Relaxed structures from a DFT study of these cases:
- the reaction Mg* + Cl* + CH3SH(g) → Mg(SCH3)* + HCl(g) at a top Mg atom (originally bonded to 5 Cl) on MgCl2(10-14)
- the reaction Mg(SCH3)* + Cl* → Mg vacancy + MgCl(SCH3)(g) at a top Mg atom (originally bonded to 5 Cl) on MgCl2(10-14)
- the reaction Mg* + 2 Cl* → Mg vacancy + MgCl2(g) at a top Mg atom (originally bonded to 5 Cl) on MgCl2(10-14)
- the reaction Mg* + 2 Cl* + CH3SH(g) → Mg vacancy + MgCl(SCH3)(g) + HCl(g) at a top Mg atom (originally bonded to 5 Cl) on MgCl2(10-14)
- the etch reaction MgCl2(s) + CH3SH(g) → MgCl(SCH3)(g) + HCl(g) of bulk MgCl2 (R-3m)
- a top Mg atom (originally bonded to 5 Cl) carrying 1 SCH3 (the surface has 1 Cl fewer) on MgCl2(10-14)

They can include metastable forms and reference structures, such as a clean host or a free molecule. Learned potentials proposed many of the starting structures, and made any amorphous part.

A slab (1 C, 47 Cl, 3 H, 24 Mg and 1 S atoms), relaxed in r2SCAN+rVV10 with the first 18 atoms held:
76
Lattice="13.0282 0 0 -5.1109 11.9838 0 0 0 27.5" pbc="T T F"
Cl 9.892 1.832 6.002
Cl 6.869 3.83 6.003
Cl 3.846 5.826 6.003
Cl 0.823 7.823 6.002
Cl -2.2 9.82 6
Cl 7.805 11.818 6
Cl 5.068 1.102 6.438
Cl 2.045 3.099 6.439
Cl -0.978 5.096 6.438
Cl 9.027 7.093 6.437
Cl 6.004 9.091 6.437
Cl 2.981 11.088 6.437
Mg 7.574 1.609 6.532
Mg 4.551 3.606 6.533
Mg 1.528 5.603 6.533
Mg -1.496 7.6 6.531
Mg 8.51 9.597 6.531
Mg 5.486 11.595 6.531
Mg 4.962 0.939 8.92
Mg 1.936 2.931 8.922
Mg -1.085 4.925 8.918
Mg 8.911 6.927 8.917
Mg 5.892 8.925 8.921
Cl 0.419 10.497 8.948
Mg 2.873 10.927 8.92
Cl 2.512 0.512 8.971
Cl 7.433 1.394 8.964
Cl -0.518 2.504 8.986
Cl 4.413 3.386 8.962
Cl 9.487 4.504 8.997
Cl 1.391 5.381 8.953
Cl 6.461 6.5 8.985
Cl -1.642 7.379 8.952
Cl 3.441 8.505 8.971
Cl 8.359 9.383 8.952
Cl 5.339 11.382 8.961
Cl 4.9 0.815 11.443
Cl 1.888 2.834 11.44
Cl -1.113 4.851 11.423
Cl 8.853 6.874 11.422
Cl 0.906 7.926 11.408
Cl 5.821 8.842 11.439
Cl -2.138 9.937 11.408
Mg 0.332 10.367 11.447
Cl 2.783 10.822 11.443
Mg 2.444 0.412 11.488
Mg -0.572 2.429 11.511
Mg 9.449 4.447 11.516
Cl 3.943 5.958 11.451
Mg 6.412 6.421 11.511
Mg 3.375 8.404 11.488
Cl 7.889 11.959 11.451
Cl 9.988 1.991 11.57
Cl 6.979 3.977 11.569
Mg 0.726 7.665 13.825
Mg -2.307 9.668 13.824
Cl 9.451 4.452 13.942
Mg 3.781 5.724 13.868
Cl 0.195 10.16 13.929
Mg 7.738 11.716 13.868
Cl 2.344 0.198 13.97
Mg 9.968 1.885 14.042
Cl -0.586 2.259 14.017
Mg 6.888 3.912 14.04
Cl 6.263 6.338 14.017
Cl 3.219 8.228 13.97
Cl 4.529 3.517 14.363
Cl 1.459 5.464 14.368
Cl -1.591 7.455 14.353
Cl 8.409 9.479 14.366
Cl 5.416 11.541 14.363
H 2.307 11.766 15.075
H 5.941 0.763 15.171
S 7.922 2.129 15.308
C 6.941 0.622 15.574
H 6.88 0.424 16.642

A slab (1 C, 47 Cl, 3 H, 24 Mg and 1 S atoms), relaxed in r2SCAN+rVV10 with the first 18 atoms held:
76
Lattice="13.0282 0 0 -5.1109 11.9838 0 0 0 27.5" pbc="T T F"
Cl 9.892 1.832 6.002
Cl 6.869 3.83 6.003
Cl 3.846 5.826 6.003
Cl 0.823 7.823 6.002
Cl -2.2 9.82 6
Cl 7.805 11.818 6
Cl 5.068 1.102 6.438
Cl 2.045 3.099 6.439
Cl -0.978 5.096 6.438
Cl 9.027 7.093 6.437
Cl 6.004 9.091 6.437
Cl 2.981 11.088 6.437
Mg 7.574 1.609 6.532
Mg 4.551 3.606 6.533
Mg 1.528 5.603 6.533
Mg -1.496 7.6 6.531
Mg 8.51 9.597 6.531
Mg 5.486 11.595 6.531
Mg 4.958 0.942 8.921
Cl 7.423 1.402 8.95
Mg 1.925 2.93 8.929
Mg -1.089 4.92 8.929
Mg 8.924 6.928 8.918
Mg 5.904 8.926 8.91
Cl 8.381 9.377 8.949
Mg 2.869 10.931 8.911
Cl 5.344 11.379 8.95
Cl 2.512 0.509 8.974
Cl -0.525 2.496 8.978
Cl 4.397 3.396 8.964
Cl 9.486 4.511 8.974
Cl 1.383 5.383 8.967
Cl 6.463 6.502 8.985
Cl -1.627 7.377 8.961
Cl 3.445 8.502 8.991
Cl 0.421 10.494 8.985
Cl 4.898 0.861 11.432
Cl 9.899 1.972 11.423
Cl 8.876 6.843 11.432
Cl 5.883 8.86 11.406
Cl 2.816 10.885 11.408
Cl 7.931 11.878 11.42
Mg 2.448 0.408 11.49
Mg -0.629 2.333 11.503
Cl 1.843 2.824 11.452
Cl 6.926 3.999 11.494
Mg 9.422 4.415 11.494
Cl -1.15 4.804 11.453
Mg 6.42 6.444 11.504
Mg 3.429 8.474 11.495
Cl -2.066 9.936 11.49
Mg 0.385 10.429 11.503
Cl 3.934 6.015 11.612
Cl 0.966 7.976 11.609
Mg 9.754 1.728 13.866
Mg 6.818 3.825 13.923
Cl 3.453 8.514 13.944
Mg -2.19 9.764 13.918
Mg 7.765 11.649 13.867
Cl 2.374 0.25 13.975
S -0.799 2.08 14.026
Cl 9.304 4.283 13.978
Cl 6.423 6.366 14.017
Cl 0.307 10.396 14.018
Mg 3.959 6.017 14.073
Mg 0.949 7.997 14.069
Cl 5.37 11.419 14.087
H 1.155 3.416 14.387
H -0.33 4.4 14.391
Cl 7.455 1.58 14.465
Cl 4.501 3.714 14.502
Cl -1.382 7.588 14.493
Cl 8.526 9.475 14.467
C 0.124 3.472 14.729
Cl 1.828 6.058 15.165
H 0.092 3.419 15.814

A slab (1 C, 47 Cl, 3 H, 24 Mg and 1 S atoms), relaxed in r2SCAN+rVV10 with the first 18 atoms held:
76
Lattice="13.0282 0 0 -5.1109 11.9838 0 0 0 27.5" pbc="T T F"
Cl 9.892 1.832 6.002
Cl 6.869 3.83 6.003
Cl 3.846 5.826 6.003
Cl 0.823 7.823 6.002
Cl -2.2 9.82 6
Cl 7.805 11.818 6
Cl 5.068 1.102 6.438
Cl 2.045 3.099 6.439
Cl -0.978 5.096 6.438
Cl 9.027 7.093 6.437
Cl 6.004 9.091 6.437
Cl 2.981 11.088 6.437
Mg 7.574 1.609 6.532
Mg 4.551 3.606 6.533
Mg 1.528 5.603 6.533
Mg -1.496 7.6 6.531
Mg 8.51 9.597 6.531
Mg 5.486 11.595 6.531
Mg 4.956 0.935 8.917
Mg 1.936 2.934 8.919
Mg -1.089 4.93 8.922
Mg 8.917 6.926 8.922
Mg 5.895 8.924 8.919
Mg 2.871 10.919 8.916
Cl 2.501 0.511 8.969
Cl 7.43 1.389 8.958
Cl -0.514 2.509 8.977
Cl 4.407 3.388 8.959
Cl 9.489 4.507 8.988
Cl 1.384 5.385 8.958
Cl 6.464 6.504 8.979
Cl -1.639 7.383 8.956
Cl 3.444 8.495 8.968
Cl 8.365 9.38 8.957
Cl 0.419 10.498 8.971
Cl 5.344 11.376 8.957
Cl 4.888 0.845 11.429
Cl 1.879 2.838 11.44
Cl -1.141 4.844 11.44
Cl 8.857 6.844 11.44
Cl 0.907 7.96 11.445
Cl 5.828 8.834 11.44
Cl -2.107 9.951 11.446
Cl 2.816 10.822 11.428
Mg 2.444 0.416 11.486
Cl 9.993 1.966 11.459
Mg -0.573 2.422 11.495
Cl 6.954 3.969 11.466
Mg 9.432 4.42 11.517
Cl 3.93 5.956 11.469
Mg 6.407 6.415 11.498
Mg 3.379 8.406 11.485
Mg 0.367 10.419 11.489
Cl 7.892 11.946 11.47
Mg 9.861 1.727 13.89
Mg 6.784 3.751 13.9
Mg 3.779 5.761 13.896
Mg 0.752 7.724 13.86
Mg -2.262 9.717 13.862
Mg 7.77 11.732 13.898
Cl 2.352 0.244 13.983
Cl -0.668 2.253 13.978
Cl 9.332 4.268 13.985
Cl 6.287 6.26 13.982
Cl 3.255 8.254 13.982
Cl 0.241 10.228 13.98
S 7.455 1.416 14.179
Cl 1.455 5.515 14.397
Cl -1.562 7.499 14.396
Cl 8.456 9.498 14.4
Cl 4.467 3.566 14.522
Cl 5.483 11.507 14.522
C 7.1 0.81 15.865
H 6.021 0.744 15.982
H 2.423 11.801 15.965
H 7.511 1.465 16.631

A molecule (1 C, 1 Cl, 3 H, 1 Mg and 1 S atoms), relaxed in r2SCAN+rVV10:
7
pbc="F F F"
Mg -0.878 -0.351 -1.756
Cl -2.455 0.324 -3.102
S 0.767 -1.053 -0.346
C 0.643 0.105 1.075
H 1.401 -0.205 1.791
H -0.329 0.05 1.56
H 0.851 1.131 0.778
